[r2SCAN+rVV10] Y₃N₂(01-18) surface [R-3m]: work function = 2.41 eV
[r²SCAN] CoThY₂(031) surface [Pnma]: work function = 3.32 eV
[r²SCAN] Al₃Ba₂Si(110) surface [Pmm2]: work function = 3.00 eV
[r²SCAN] Ga₂In₃Co₂Hf₄(001) surface [P2/m]: work function = 4.22 eV
[r2SCAN+rVV10] CrB-type PtHf(110) surface: work function = 4.51 eV
[r2SCAN+rVV10] In₂Sc₄O(001) surface [I4/mmm]: work function = 3.69 eV
[r²SCAN] ordered Mg₁.₅Cd₀.₅Au₃(10-2) surface [P2₁/m]: work function = 4.55 eV
[r²SCAN] GaNi₉B₈(010) surface [Cmcm], nonmagnetic calculation: work function = 4.94 eV
[r²SCAN] ZnRh₄Sc₃(10-11) surface [R-3m]: work function = 3.79 eV
[r²SCAN] CsCl-type MnV(110) surface, nonmagnetic calculation: work function = 4.85 eV
[r²SCAN] Pb₈Mn₁₁(001) surface [Pnma]: work function = 4.00 eV
[r²SCAN] SnMg₈(001) surface [Cmcm]: work function = 3.75 eV
[r²SCAN] SnPdZr(201) surface [Pnma]: work function = 4.04 eV
[r2SCAN+rVV10] Ni₂LuGe₂(105) surface [I4/mmm], nonmagnetic calculation: work function = 4.28 eV
[r²SCAN] YMoC2 [Pnma], (101) surface: work function = 2.64 eV
[r²SCAN] γ-titanium aluminide(101) surface [P4/mmm]: work function = 4.33 eV
[r²SCAN] Ga₂CoCr(110) surface [Fm-3m]: work function = 4.68 eV
[r²SCAN] PtIr₇(110) surface [Fm-3m]: work function = 5.19 eV
[r²SCAN] Zn₂Ba₃P₄(11-2) surface [C2/m]: work function = 3.45 eV
[r²SCAN] La₄Ge₇(012) surface [C222₁]: work function = 3.65 eV
[r²SCAN] Ti2NbC3 [P-3m1], (10-12) surface: work function = 3.93 eV
[r²SCAN] Mn2Fe3Al4 [P-3m1], (11-20) surface: work function = 4.62 eV
[r²SCAN] ScNbRu2 [Fm-3m], (211) surface: work function = 3.52 eV
[GGA-PBEsol] PrAl2Si2 [P-3m1], (10-13) surface: work function = 4.20 eV